First-principles data

* Sr3Pb(CO3)4 (R32): r²SCAN + SOC valence spin splitting 0.00 meV, conduction spin splitting 36 meV, conduction spin splitting coefficient α 0.19 eV Å
* V2CrIr2CuAl2 (#115): r²SCAN formation energy -0.54 eV per atom
* BaSb (#187): r²SCAN+rVV10 gap slope with pressure 7.2 meV/GPa, calculated gap slope with log volume -0.22 eV, hydrostatic bulk modulus 30.0 GPa
* RbC2N3 (#14): r²SCAN + SOC valence spin splitting 0.00 meV, valence spin splitting coefficient α 0.00 eV Å, conduction spin splitting 0.00 meV, conduction spin splitting coefficient α 0.00 eV Å
* Rb3AcU2O9 (#164): r²SCAN nearest neighbours (U–O) 2.02 Å, nearest neighbours (Ac–O) 2.47 Å, nearest neighbours (Rb–O) 3.10 Å
* C30H24CoN8O10 (#2): r²SCAN+rVV10 field gradient Vzz (Co) -2.24 ×10²¹ V/m², field gradient's asymmetry (Co) 0.40, quadrupole coupling size (Co) 22.7 MHz, highest NQR line (Co) 4.79 MHz
* ScZnGa2 (#123): r²SCAN plasma frequency 5.94 eV, rms Fermi velocity 9.02 ×10⁵ m/s, resistivity times mean free path 13.3 ×10⁻¹⁶ Ω m², lowest plasma frequency 5.84 eV, highest plasma frequency 6.13 eV, resistivity times mean free path along best axis 12.2 ×10⁻¹⁶ Ω m²
* Mg2RhPd (#225): r²SCAN states at the Fermi level per eV per atom of its element (Rh 4d) 0.36, states at the Fermi level per eV per atom of its element (Pd 4d) 0.10
* RbK2PuBr6 (P21/c): r²SCAN+U energy above hull 25 meV/atom, density 3.82 g/cm³
* BaCu2S2 (P-3m1): r²SCAN shifted to the HSE06 gap refractive index at 589 nm (across c) 3.03, refractive index at 589 nm (along c) 3.43
* Tm6SbO12 (#148): r²SCAN (remark: 4f levels left out) net moment without 4f moments 1 μB per formula unit, magnetisation without 4f moments 0.048 T, spin polarisation at Fermi level percent without 4f moments -100
* CuZnF4 (#15): r²SCAN energy above hull 34 meV/atom, cohesive energy 3.66 eV/atom, density 4.99 g/cm³
* La2Zn2In (#65): r²SCAN magnetisation 0.063 T, spin polarisation at Fermi level 1 %
* CsCO3 (P21/c): r²SCAN nearest neighbours (C–O) 1.24 Å, nearest neighbours (Cs–O) 3.05 Å
* Sc2PtAu6 (#12): r²SCAN formation energy -0.62 eV per atom
* MnIrO6 (C2): r²SCAN+rVV10 formation energy -0.82 eV per atom
* Ba3Zn2(BO3)3F (#62): r²SCAN nearest neighbours (B–O) 1.37 Å, nearest neighbours (Zn–O) 1.90 Å, nearest neighbours (Ba–F) 2.58 Å, nearest neighbours (Ba–O) 2.73 Å
* RbCuHfSe3 (#11): r²SCAN+rVV10 electrons per atom (filled shells, Rb 4p) 6.0, band centre from the valence band top (filled shells, Rb 4p) -11.64 eV, electrons per atom (filled shells, Cu 3d) 9.7, band centre from the valence band top (filled shells, Cu 3d) -2.44 eV, electrons per atom (filled shells, Hf 5d) 2.7, electrons per atom (filled shells, Se 4p) 4.8
* LaMn6As4 (P-6m2): r²SCAN electrons per atom (filled shells, La 5d) 2.4, electrons per atom (filled shells, La 4f) 0.2, band centre from the Fermi level (filled shells, La 4f) -2.05 eV, electrons per atom (filled shells, Mn 3d) 5.6, band centre from the Fermi level (filled shells, Mn 3d) -3.24 eV, electrons per atom (filled shells, As 4s) 1.6
* TiMnGa4 (P4/mmm): r²SCAN mean Bader charge (Ti) 1.19 e, mean Bader charge (Mn) -0.05 e, mean Bader charge (Ga) -0.28 e
* CaYMgZn (F-43m): r²SCAN states at the Fermi level per eV per atom of its element (Ca 3d) 0.58, states at the Fermi level per eV per atom of its element (Y 4d) 1.33, states at the Fermi level per eV per atom of its element (Zn 3d) 0.010
* SrMg11Rh (#12): r²SCAN elastic constant (C44) 39.0 GPa, elastic constant (C55) 23.4 GPa, elastic constant (C66) 10.9 GPa, elastic constant (C15) 4.8 GPa, elastic constant (C25) -4.6 GPa, elastic constant (C35) -2.5 GPa
* ScVF6 (Fm-3m): r²SCAN+U volume 15.4 Å³ per atom
* Sc2CoPdC (#123): r²SCAN magnetic moment 0.00 μB per atom